| compound | space group | system | theory | remark | result |
|---|---|---|---|---|---|
| FeZn₃Zr₂ | #194 | - | SOGGA11 | - | volume 16.9 Å³ per atom |
| AlCd₅Ir₆ | #71 | - | PET-OMat-S (machine-learned potential) | - | volume 16.6 Å³ per atom |
| AuCuPd₆ | #10 | - | EAM (force field) | without LO-TO splitting | maximum zone-center phonon frequency (no LO-TO splitting) 213 1/cm |
| Mo2S2SeTe | - | sheet, +1.6% biaxial strain in its plane | MGGAC | - | absorptance of the freestanding film at 589 nm 6.657 %; absorptance of the freestanding film at 193 nm 13.67 % |
| Pb2Hg3Te5 | I-4m2 | - | PET-OMat-S+D3(BJ) (machine-learned potential) | - | formation energy -0.07 eV atom⁻¹ |
| O₄Rb₂Te | #139 | - | r2SCAN | - | volume 16.1 Å³ per atom |
| Te₃Y₈ | #166 | - | r2SCAN | - | formation energy -0.72 eV atom⁻¹ |
| HfN₂SiZr₄ | #187 | same cell size and shape as Ti₄HfSiN₂ | SevenNet-0 (machine-learned potential) | - | elastic modulus C44 46.30 GPa; isotropic Poisson ratio (VRH) 0.439; longitudinal sound speed in the polycrystalline material 5.511 km/s; polycrystalline shear wave velocity 1.815 km/s; elastic Debye temperature θ_D 254.4 K |
| CoSiZr | #62 | +2.4% biaxial strain parallel to (010) | HSE06 | - | calculated band gap E_g 0.00 eV |
| Pd₃Zn | #65 | - | PBEsol | - | bulk modulus B_0 186 GPa |
| PbHfN2O8 | P-3 | - | PBEsol | - | volume 11.5 Å³ per atom |
| C6H3I2NSe3 | P-1 | +1.5% uniaxial strain along [010] | HSE06+D3 | - | calculated lowest direct band-gap energy E_dir 1.030 eV; strain energy E_s 0.029 meV per atom; uniaxial stress (+ tensile, − compressive) 0.100 GPa |
| Ge₂Mg₂S₃Te | #8 | - | PBEsol | - | formation energy -0.73 eV atom⁻¹ |
| AuBiRb₂ | #63 | - | PBE0 | - | calculated lowest direct band-gap energy E_dir 2.134 eV |
| Nb2CrMo | P4/mmm | - | MACE-MPA-0 (machine-learned potential) | - | polycrystalline shear modulus in the Voigt-Reuss-Hill approximation 73.30 GPa; VRH-averaged elastic modulus E 199.8 GPa; elastic modulus C11 341.9 GPa; elastic modulus C12 244.7 GPa; elastic modulus C13 143.6 GPa; elastic modulus C33 436.6 GPa |
| GeO₄Sn | #65 | +2.4% biaxial strain parallel to (100) | rigid-ion Morse (force field) | - | strain energy E_s 16.98 meV per atom; average in-plane stress (tensile positive) 10.21 GPa |